{"formula": "CrNb5", "sg": "Cmmm", "case": "neutral hydrogen in an interstitial position, 24-atom cell, Cr-rich", "xc": "PET-OMat-S (machine-learned potential)", "defect formation energy [eV]": -0.37}
{"formula": "FeCoPtNi", "sg": "I-4m2", "case": "neutral Ni-on-Co antisite, 32-atom cell, from the pure elements", "xc": "SevenNet-l3i5 (machine-learned potential)", "defect formation energy [eV]": -0.27}
{"formula": "Pd2MgAs", "sg": "Pnma", "case": "neutral antisite palladium on the magnesium sublattice, 32-atom cell, from the pure elements", "xc": "DFT (PBEsol)", "defect formation energy [eV]": 1.30}
{"formula": "InZnPd2", "sg": "P4/mmm", "case": "neutral indium vacancy, 32-atom cell, from the pure elements", "xc": "DFT (PBEsol)", "defect formation energy [eV]": 1.23}
{"formula": "TiNb2Ta3C6", "sg": "P-1", "case": "neutral antisite titanium on the tantalum sublattice (site 2 of 2), 24-atom cell, from the pure elements", "xc": "DFT (r2SCAN)", "defect formation energy [eV]": -0.71}
{"formula": "Al5RuTaTi", "sg": "P4/mmm", "case": "neutral hydrogen in an interstitial position, 32-atom cell, from the pure elements", "xc": "hybrid DFT (HSE06)", "remark": "doubtful: it includes the strain energy of another functional's geometry", "defect formation energy [eV]": 0.24}
{"formula": "Al2ZnSe3Te", "sg": "P1", "case": "neutral tellurium vacancy, 35-atom cell, from the pure elements", "xc": "r²SCAN+D4", "remark": "doubtful: it includes the strain energy of another functional's geometry", "defect formation energy [eV]": 3.10}
{"formula": "Pt2TiS2Se4", "sg": "P-3m1", "case": "neutral titanium vacancy, 36-atom cell, from the pure elements", "xc": "MACE-MPA-0 (machine-learned potential)", "remark": "doubtful: it includes the strain energy of another functional's geometry", "defect formation energy [eV]": 5.38}